First-principles data

With r2SCAN, we obtain for substitutional Zn on the Ga site in Ga4P3As (I-42m, no. 121) (12.5% Zn) a lattice constant a of 5.478 Å, a lattice constant c of 11.07 Å, a mean distance from the doped site to its 4 nearest neighbours of 2.374 Å and a change in volume per atom of -0.410 %.
Calculations on substitutional Ag on the Cu site in SrCu2Si2 (I4/mmm, no. 139) (1 in 10) with PET-MAD-S 1.6 (machine-learned potential) yield a substitution energy of 0.32 eV.
Calculations on the (100) surface of MnAl3 (P42/mnm) (9.3 Å film) with r2SCAN (remark: doubtful) yield a surface energy of 1.62 J/m2.
With HSE06, we obtain for substitutional Ta on the Cu site (site 1 of 2) in famatinite Cu3SbS4 (I-42m, no. 121) (1 in 12) (remark: doubtful: it includes the strain energy of another functional's geometry) a substitution energy of -0.25 eV.
Calculations on a neutral vacancy on the Rh sublattice in LiRhGa2 (Fm-3m, no. 225) (64-atom cell) with PBEsol yield a density of states within about 0.4 eV of the Fermi level of 0.353 states/eV per atom.
Calculations on a (010) film of Ba5ZnIn2 (about 7 Å thick (on the ordered crystal's own axes), with Sr for the outermost Ba) with optB88-vdW yield a density of states within about 0.2 eV of the Fermi level of 0.775 states/eV per atom.
Calculations on B8 BaO with HSEsol yield a calculated band gap of 3.73 eV. When BaO (Fm-3m) is measured, the band gap is 3.8 eV.
Calculations on a neutral vacancy on the Se sublattice (site 1 of 7) in Zn8SSe7 (P3m1, no. 156) (48-atom cell) with r²SCANh yield a calculated widest gap near the Fermi level of 2.376 eV and a calculated gap between filled and empty levels of 2.376 eV.
With r2SCAN, we obtain for the Pb2O3 (001) surface (P2_1/c, no. 14) (3.6 Å film) a surface energy of 0.68 J/m2.
With r2SCAN, we obtain for the PtAuAgZn (110) surface (P4mm, no. 99) (4.1 Å film) a calculated band gap of 0.00 eV.
Calculations on SnGe4Se3Te2 (Cm) with HSE06 yield a calculated widest gap near the Fermi level of 0.489 eV and a calculated gap between filled and empty levels of 0.489 eV.
Calculations on substitutional W on the Cu site in CuMoO4-III (1 in 4) with LDA (remark: not the ground state) yield a density of states within about 0.4 eV of the Fermi level of 0.287 states/eV per atom, a net spin moment of the cell of 0.000 μB and a largest spin moment on one atom of 0.000 μB.
Calculations on Zn substituting for Ta in TaS2 (R-3m) (12.5% Zn) with HSE06+D3(BJ) (remark: doubtful) yield a density of states within about 0.4 eV of the Fermi level of 0.278 states/eV per atom.
Calculations on a (001) film of Nb2Ru (about 10 Å thick, with Al for the outermost Nb) with MS0 yield a work function of 3.18 eV.
With PBEsol, we obtain for antifluorite Mg2Pb a density of states within about 0.4 eV of the Fermi level of 0.150 states/eV per atom.
Calculations on substitutional Ni on the Co site in ThCoSb (F-43m, no. 216) (1 in 8) with PET-OMat-S (machine-learned potential) yield a substitution energy of -0.30 eV.
Calculations on the (110) surface of RuCuGa2 (P4/mmm) (4.4 Å film) with WC yield a density of states within about 0.2 eV of the Fermi level of 0.605 states/eV per atom.
Calculations on TiRh2Al (I4/mmm, no. 139) with r²SCAN+rVV10 yield a volume of 13.9 Å³/atom.
With HSE06, we obtain for a neutral vacancy on the Te sublattice (5-fold site) in Pd2SnTe3Se3 (Cm, no. 8) (27-atom cell, from the pure elements) (remark: doubtful: it includes the strain energy of another functional's geometry) a defect formation energy of 0.09 eV.
With HSE06, we obtain for Pd12TeSeS2 (Imm2, no. 44) a calculated band gap of 0.00 eV.
With PBEsol, we obtain for substitutional Ge on the In site in InSn3 (I4/mmm, no. 139) (1 in 8) (remark: doubtful) a density of states within about 0.4 eV of the Fermi level of 0.477 states/eV per atom.
With HSE06, we obtain for a neutral vacancy on the N sublattice (site 2 of 6) in HfZrTi4N6 (P3m1, no. 156) (48-atom cell) a density of states within about 0.4 eV of the Fermi level of 0.327 states/eV per atom.
With PBEsol, we obtain for the NbRuRhAl (110) surface (P4mm, no. 99) (6.3 Å film) a surface energy of 2.31 J/m2.
With HSE06, we obtain for InGa4Sb5 (Imm2) (remark: doubtful: it includes the strain energy of another functional's geometry) an energy of formation of -0.24 eV/atom.